{"formula": "SrMg3", "sg": "#194", "xc": "r2SCAN", "volume [Å³ per atom]": 30.1}
{"formula": "TaNb3As2Bi2", "sg": "#25", "xc": "PBE", "calculated band gap [eV]": 0.00}
{"formula": "Ag3NiAl4", "sg": "#146", "xc": "EAM (force field)", "remark": "without LO-TO splitting", "highest zone-center phonon frequency [cm⁻¹]": 288}
{"formula": "Ge4SSe3", "sg": "#6", "xc": "LDA", "remark": "doubtful: the k-points may have missed a band edge, or a crossing of bands", "mean electron effective mass [electron masses]": 0.23}